[DFT (PBEsol)] CoPdNi2 in I-4m2, (100) surface, 8.9 Å film: theoretical Eg = 0.00 eV
[DFT (PBEsol)] RhPtPd4 in C2/m, (001) surface, 12.6 Å film: theoretical Eg = 0.00 eV
[HSE12s] orthorhombic ordered MgAs₀.₅Sb₁.₅ in Cmc2₁: theoretical Eg = 0.35 eV
[hybrid DFT (HSE06)] orthorhombic Y₂Ni₂Sn in Immm: theoretical Eg = 0.00 eV
[DFT-LDA] orthorhombic LaGa₂Al₄ in Cmmm, (1 0 0) facet, slab thickness = 6.3 Å: theoretical Eg = 0.00 eV
[vdW-DF2] orthorhombic Ag₃CuIn in Pnma, (1 0 0) facet, slab thickness = 13.9 Å: theoretical Eg = 0.00 eV
[DFT (PBEsol)] monoclinic Nb₂Te₃ in C2/m, (0 1 0) facet, slab thickness = 7.3 Å: theoretical Eg = 0.00 eV
[TM] orthorhombic Ba₂HfOS₃ in Immm, (0 1 0) facet, slab thickness = 12.4 Å: theoretical Eg = 1.45 eV
[DFT (PBEsol)] Y4IrAg3 in P4/mmm, (110) surface, 4.9 Å film: theoretical Eg = 0.00 eV
[HISS] InBiTe2 in R3m, (11-20) surface, 6.6 Å film: theoretical Eg = 0.85 eV
[HSE03] rhombohedral Mo₃N₂ in R3̄c: theoretical Eg = 0.00 eV
[hybrid DFT (HSE06)] monoclinic InBiS₂ in P2₁/m, (0 1 0) facet, slab thickness = 11.1 Å: theoretical Eg = 0.90 eV